DFT results

* ZrSnSiGeO8 (Pmmm): GGA-PBE (remark: doubtful: it includes the strain energy of another functional's geometry) formation energy referenced to the Pmmm phases of Sn2SiGeO8 and Zr2SiGeO8 1.066 meV/atom